First-principles data

Q: What does GGA-PBE give for proustite (silver thioarsenite)?
A: The total magnetic moment per atom is 0.00 μ_B/atom.

Task: estimate the GGA-PBE result for Tl3NbS4 in I-43m, No. 217.
Answer: heat of formation -0.68 eV per atom

Q: What does HSE give for NaAlTe2 in I4/mcm, No. 140?
A: The cell volume per atom is 29.1 Å3/atom.

Q: What does r²SCAN give for Nb2ReRu3Ge2 in Pn-3m, No. 224?
A: The computed electronic band gap is 0.00 eV.

Q: What does r2SCAN+D4 give for SiIF5 in Cm, No. 8?
A: The heat of formation is -2.56 eV per atom.

Q: What does r2SCAN+rVV10 give for CsAlI4 (cesium tetraiodoaluminate) in I-4, No. 82?
A: The computed electronic band gap is 4.07 eV.

Task: estimate the HSE result for Th2(CN2)N2 in P-3m1, No. 164.
Answer: computed lowest direct bandgap 3.14 eV

Q: What does r²SCAN give for Co2VN3 in Cmc21, No. 36?
A: The cell volume per atom is 10.8 Å3/atom.